formula; symmetry; case; theory; remark; step dipole moment per period (positive if it lowers the work function) [D]
W; #229; [010]-oriented step edge on the (100) face, obtained from the unreconstructed stepped (701) surface with single-layer steps and 11.1 Å terraces; LDA on rescaled PBEsol geometries; "rough, as it depends on the slab's thickness; such dipoles came out smaller than the few measured ones"; 0.026
Co; P63/mmc; close-packed steps (A and B in turn) on the (0001) surface, unreconstructed, one layer high, from the vicinal (0 1 -1 10) surface with terraces 10.6 Å wide, mean of two alternating steps; r²SCAN+rVV10 on rescaled PBEsol geometries; such dipoles came out smaller than the few measured ones; 0.216
Ni; #225; B-steps, running along a close-packed direction with triangular microfacets, on the (111) surface, obtained from the unreconstructed stepped (221) surface with single-layer steps and 7.1 Å terraces; LDA on rescaled PBEsol geometries; such dipoles came out smaller than the few measured ones; 0.156
Rh; Fm-3m; step along [1-10] on the (110) surface, unreconstructed, one layer high, from the vicinal (7 7 -1) surface with terraces 13.2 Å wide; RPBE on rescaled PBEsol geometries; "rough, as it depends on the slab's thickness; such dipoles came out smaller than the few measured ones"; -0.069